Calculated properties

TaAu in P4/nmm (periodic 2/2 multilayer) was studied in DFT-LDA, where its electronic density of states near the Fermi level (within about 0.4 eV) equals 0.810 states/eV per atom.

In3AlAs2Sb2 in P3m1 was studied in r²SCAN, where its mean atomic volume equals 30.3 Å³ per atom.

Within r²SCAN, NbAu₂ in P6/mmm (at a pressure of 8 GPa) (remark: without LO-TO splitting) is found to have a highest optical phonon frequency at Γ of 185 1/cm.

Within r²SCAN, Cu3Au-type Pt₃Cd (under biaxial strain of +1.6% in the (001) plane) is found to have a density of 17.90 g/cm^3, a mean NN distance of 2.822 Å, a min. Pt–1NN distance of 2.822 Å, a largest Pt–ligand distance in the first coordination shell of 2.876 Å and an out-of-plane strain normal to (001) of -2.296 %.

Within PBEsol on HSE06 bands + SOC, hexagonal MoTe₂ (remark: doubtful) is found to have a directionally averaged electron mobility at room temperature of 148.5 cm²/Vs.

Within GGA-PBEsol, Li₂Sr₂BrCl₅ in P1 is found to have a shear modulus (VRH average) of 9.94 GPa, a Young's modulus E in the Hill approximation of 25.38 GPa, a ν (Hill average) of 0.277, a polycrystalline P-wave velocity of 3.275 km s⁻¹ and a transverse acoustic velocity vT in polycrystalline form of 1.820 km s⁻¹.

L10 PtPd was studied in GGA-PBEsol, where its mean atomic volume equals 14.7 Å³ per atom.

MgHg₃SeTe₃ in R3m was studied in GGA-PBEsol (remark: without LO-TO splitting), where its highest optical phonon frequency at Γ equals 236 1/cm.

Within r²SCAN, YSc₂In₂N₅ in Cm is found to have a mean atomic volume of 12.6 Å³ per atom.

Within MACE-MPA-0 (machine-learned potential), Sc₄RhIn in P4/mmm (remark: without LO-TO splitting) is found to have a highest optical phonon frequency at Γ of 167 1/cm.

SrCd₂Ge₂ in I4/mmm was studied in GGA-PBEsol (remark: doubtful), where its resistivity ρ at 300 K equals 46.6 uOhm cm.

MgCd2HgTe4 in Pm (at 2 GPa) was studied in HSE, where its calculated band gap Eg equals 1.42 eV.

Within r²SCAN, Re₂N in P6₃/mmc is found to have a mean atomic volume of 11.4 Å³ per atom.

tetragonal BaO2 in I4/mmm (-4.5% biaxial strain in the (110) plane) was studied in evGW0@r2SCAN, where its calculated band gap Eg equals 4.09 eV.

Within optB86b-vdW, PbCdSSe in P3m1 is found to have a calculated band gap Eg of 1.28 eV.

Cu2SnS3 in Cc (at 9 GPa) was studied in HISS, where its calculated lowest direct bandgap equals 1.585 eV.